First-principles data

surface reaction HCOOH_ads → HCOO_ads + H_ads on Ru(0001) with 5.9 × 10¹⁴ cm⁻² of preadsorbed CO, 1.02 nm² of surface per periodic cell by rev-vdW-DF2 -> O-H distance in the transition state (breaking bond) 1.34 Å, magnitude of the transition state's imaginary frequency (rigid slab) 1023 cm-1, net Bader charge on the adsorbate in the transition state -0.32 e, zero-point correction to the forward barrier -0.21 eV
H2O* + I* → HI* + OH* on NiSi(010) (axes b < a < c) with mixed Ni/Si termination by rev-vdW-DF2 -> O-H distance in the transition state (breaking bond) 2.95 Å, H-I distance in the transition state (forming bond) 1.66 Å, magnitude of the transition state's imaginary frequency (rigid slab) 112 cm-1, net Bader charge on the adsorbate in the transition state -0.76 e, zero-point correction to the forward barrier -0.12 eV